silanol-terminated SiO$_2$(101) in the α-cristobalite structure, α$_{OH}$ = 4.9 OH/nm² (single silanols only), reaction O-Hf(NEtMe)3* + H2O + H2O → O-Hf(NEtMe)2(OH)* + HNEtMe + H2O (co-reactant's ligand exchange; following O-H* + Hf(NEtMe)4 → O-Hf(NEtMe)3* + HNEtMe; the grafted Hf is bonded to one O and one OH of the surface), 1.63 nm² cell by r2SCAN+rVV10 -> zero-point energy correction to the activation energy from the adsorbed state -0.12 eV, zero-point vibrational energy (ZPVE) correction to the TS energy, relative to the separated reactants 0.10 eV, zero-point correction to the co-adsorption energy of both molecules before reaction 0.22 eV, ΔE$_{ZPE}$ of the overall reaction, from separated reactants to separated products 0.08 eV
rutile-type TiO$_2$ with 1 substitutional Dy on the Ti sublattice and 1 interstitial H per 8-formula-unit cell, lowest arrangement found, stress-free, space group P1, the ideal rutile cell's axes a ≤ b, single domain at 0 K and fixed strain by DFT (LDA) (remark: the same calculation in r2SCAN+rVV10 missed its lab check; undoped rutile TiO2 comes out much too soft) -> mean static dielectric constant ε$_0$ 65.2, static dielectric constant along a 56.9, total (electronic + ionic) dielectric constant along b 64.4, total (ionic + electronic) dielectric constant in the c direction 74.3
the gas-phase reaction AlCpCl2 → AlCpCl + Cl by a collision-limit estimate on ωB97M-V//PBE0-D3(BJ) with Lindemann falloff (remark: not checked against measurements) -> log10 of the upper-bound first-order rate constant (s⁻¹) at 300 °C under 100 Pa of N$_2$ -27.2
amorphous InGaZnO$_4$ surface at a coverage of 6.9 OH per nm², surface O atom (bonded to H, and to C of the adsorbate; donating an H bond to O; 1.2 Å above the adsorbate-free surface's top heavy atom) beside reacted CO2 (turned into CHO3 (with OH from the slab, on In and Zn)), coverage 0.86 per nm² by PBEsol ΔSCF on r2SCAN+rVV10 geometries (remark: its lab check passed, but had no case like this; one small patch, and a learned potential made the glass; the surface is metastable, as it has a lower form; other products may be lower) -> oxygen 1s ionisation energy referred to the adsorbate-free surface's vacuum level after calibration against a single measured line 538.03 eV, ΔE$_B$(O 1s) relative to the substrate line 3.38 eV
D022 HfAl$_3$ (#139) by RPBE -> lattice constant a 3.974 Å, lattice parameter c 8.966 Å [experimental value: a = 3.893, c = 8.925 Å (D022)]
gas-phase dissociative ionization e⁻ + InH(OMe)2 → In(OMe)2⁺ + H + 2 e⁻ by r2SCAN-D4//ωB97X-D3(BJ) (remark: not checked against measurements) -> reaction threshold energy from thermochemistry at 0 K 10.19 eV
β-Si$_3$N$_4$(0001) substrate with reactive-site densities of 6.0 NH$_2$/nm² and 6.0 NH/nm², reaction N-H* + Si2Cl6 → N-SiCl3* + SiHCl3 (first ligand exchange; SiCl3 = trichlorosilyl), 1.50 nm² cell by r2SCAN+rVV10 (remark: not checked against measurements; other bonds change too) -> E$_{ads}$ before reaction (negative = bound) -0.88 eV
cleavage of oxygen from surface-bound OSiO, with SiO and O both staying adsorbed, on θ-CuAl$_2$(001) terminated by aluminum by RPBE//rev-vdW-DF2 (remark: the surface itself rearranges) -> E$_a$ from the adsorbed reactant 0.61 eV
hydrogenated amorphous silicon, with 10% H (modelled as H12Si108), reaction Si-H + H2O → Si-OH + H2 of one molecule with one Si-H bond, at one 1.5 Å bond picked as typical, with the attacked Si bonded to 2 H and 2 Si, and the leaving H to 1 Si by r2SCAN on r2SCAN+rVV10 geometries (remark: not checked against measurements; a learned potential made the glass; some cells of the glass have a lower form) -> initial-state energy (molecule next to the bond) referenced to the free gas and the bare glass 0.19 eV
CH3CH2CH3 adsorbed on Ru/Si-terminated CsCl-type RuSi(110) by optB88-vdW//rev-vdW-DF2 (remark: the same calculation in rev-vdW-DF2 missed its lab check on binding energies) -> harmonic free energy of adsorption at 10 Pa and 200 °C 0.65 eV, harmonic free energy of adsorption at 10 Pa and 300 °C 0.87 eV, harmonic free energy of adsorption at 10 Pa and 400 °C 1.08 eV
Al$_{0.67}$Sc$_{0.33}$N (wurtzite), B content 8.33% of cation sites, (0001) film at -1% biaxial strain, one quasi-random Al28Sc16B4N48 cell by DFT-r2SCAN (remark: not checked against measurements) -> ε$_⊥$^S (static, E ⊥ c) 10.04, static dielectric tensor component ε$_{33}$ at fixed strain 15.35
MoOBr$_3$_ads on molybdenum (111) by detailed balance with unit sticking on rev-vdW-DF2 (remark: this method missed its lab check on binding energies; some starts fell apart, so it may be short-lived) -> common logarithm of the desorption rate coefficient k$_{des}$ in s⁻¹ at 200 °C -40.5, common logarithm of the desorption rate coefficient k$_{des}$ in s⁻¹ at 300 °C -30.2, common logarithm of the desorption rate coefficient k$_{des}$ in s⁻¹ at 400 °C -23.0
reaction CO* → C* + O* on Ni/Si-terminated NiSi(111) precovered with 13.0 Si per nm², 1.16 nm² cell by r2SCAN+rVV10//rev-vdW-DF2 (remark: not checked against measurements; the surface itself rearranges) -> energy change of the surface reaction, each species adsorbed on its own -1.34 eV
gas-phase reaction ZnCl2(NHMe2) → ZnCl2 + HNMe2 by r2SCAN-D4//PBE0-D3(BJ) (remark: not checked against measurements) -> ΔH$_{diss}$(298 K) of the bond 104.1 kJ/mol
bare Si(100) p(2×2) surface with tilted dimers, surface Si atom (bonded to 3 Si, and to Si of the adsorbate; 0.3 Å below the adsorbate-free surface's top heavy atom) beside reacted SiH(NMe2)3 (split into C4H13N2Si (on Si) and C2H6N (on Si)), coverage 0.85 per nm² by HSE06 ΔSCF on r2SCAN+rVV10 geometries (remark: its lab check passed, but had no case like this; other products may be lower) -> silicon 2p3/2 ionisation energy referred to the adsorbate-free surface's vacuum level after calibration against a single measured line 104.53 eV, ΔE$_B$(Si 2p3/2) relative to the substrate line 0.24 eV
amorphous In-Ga-Zn oxide (In:Ga:Zn = 10:1:1), In atom (bonded to 5 O; 2.92 Å from the defect) at an O vacancy holding one H (charge +1; as H on metal; the missing O was bonded to 3 In; nearest metals In at 2.1 Å, In at 2.3 Å, In at 2.4 Å, In at 2.9 Å and Zn at 3.2 Å) by DFT-r2SCAN (remark: not checked against measurements; a learned potential made the glass; without the cell's charged background, about 0.2 eV higher per unit of positive charge; with the core hole its sign may differ) -> initial-state indium 1s core-electron binding energy minus its mean value in the film without defects 0.24 eV, defect-induced initial-state shift in the In 1s binding energy of the same atom 0.08 eV
isolated neutral Sb–Pb atom pair, lowest electronic state found, relative to the separate atoms by scalar-relativistic PBE0 (remark: not checked against measurements; lacks spin-orbit coupling, which matters here) -> energy relative to the separated atoms at R = 1.2 Å 150.0 eV, energy relative to the separated atoms at R = 1.3 Å 97.31 eV, energy relative to the separated atoms at R = 1.4 Å 63.53 eV, energy relative to the separated atoms at R = 1.5 Å 41.52 eV, energy relative to the separated atoms at R = 1.6 Å 26.94 eV, energy relative to the separated atoms at R = 1.8 Å 10.52 eV
the reaction Rh(cod)(Cp)* + O* → Rh(Cp)* + cyclo[CH(O)CH2CH2CHCHCH2CH2CH]* on Rh(111), cod: 1,5-cyclooctadiene by RPBE//rev-vdW-DF2 (remark: this method puts whole depositions too far uphill) -> energy change of the surface reaction, each species adsorbed on its own 0.09 eV
NbSi2 (P6222), jump of one host Si atom into a neighboring Si vacancy, 2.84 Å jump with fractional vector 0.32, -0.37, 0 by RPBE + a wind-force scattering model (remark: the same calculation in r2SCAN missed its lab check; the calculated sign isn't robust; its sign is often wrong in transition metals) -> electromigration wind-force coefficient K, Z*$_{wind}$ × ρ, with j parallel to the jump vector (negative = force in the direction of electron flow) -29 micro-ohm cm
hydroxylated MgO(111), with 13.1 bridging OH per nm², band of the symmetric Si-C stretch of CH3 bonded to Si (one mode per cell) at the reacting site after the step O-H* + SiMe3(NMe2) → O-SiMe3* + HNMe2, 0.9 nm² cell by r2SCAN+rVV10 (remark: the product may have lower forms) -> average bond length for the stretching mode 1.890 Å, Cartesian force constant of the bonded pair projected onto the bond axis 13.3 eV/Å²
hydroxyl-terminated α-Al$_2$O$_3$(0001) (15.3 μ-OH/nm²), band of the Al-O stretch of OH bonded to two Al (one mode per cell) at the reacting site after the step O-H* + MoF6 → O-MoF5* + HF, 1.4 nm² cell by r2SCAN+rVV10 (remark: such values missed their lab check in r2SCAN+rVV10; the product may have lower forms; less sure, as it couples to atoms that were held) -> harmonic wavenumber 708 cm⁻¹
dissociation of adsorbed CH$_2$CO into adsorbed CH$_2$C and O on Ru(10-15) by rev-vdW-DF2 (remark: this method missed its lab check) -> E$_a$ from the adsorbed reactant 0.40 eV, transition-state energy relative to the gas-phase reactant -1.98 eV
bare Ru(0001) surface versus a methylated amorphous SiO$_2$ surface used to model SiOCH, with 2.8 Si-CH$_3$ and 1.4 OH per nm², initial uptake of (2,4-dimethylpentadienyl)(ethylcyclopentadienyl)ruthenium after the inhibitor butanal (100 Pa; a full layer wherever it stays), precursor at 10 Pa by transition-state theory on r2SCAN+rVV10 (no better than guessing on published processes) (remark: this method missed its lab check on sticking probabilities; first steps on ideal surfaces, not a film's selectivity; one patch of a glass that a learned potential made; the limits are for a further step that takes 1 s or no time; the slab may have a lower form; this approach missed its lab check on selectivity; uptake on Ru(0001) may be too high; uptake on SiOCH may be too low) -> log10 uptake-rate ratio, Ru(0001) over SiOCH, at 150 °C (lower bound) 0.3, upper bound for the uptake rate on Ru(0001) relative to that on SiOCH, as log10, at 150 °C 1.8
amorphous In-Zn mixed oxide with a molar In-to-Zn ratio of 5:1, In atom (bonded to 5 O; to 6 O without the defect; 2.96 Å from the defect) at an O vacancy holding one H (charge +1; as H on metal; the missing O was bonded to 4 In; nearest metals In at 2.0 Å, In at 2.2 Å, In at 2.8 Å, In at 3.0 Å and In at 3.6 Å) by LAK on r2SCAN geometries (remark: such values missed their lab check, which had only other elements; a learned potential made the glass; the sign means little, as η is near 1) -> indium-115 quadrupolar coupling C_Q 370 MHz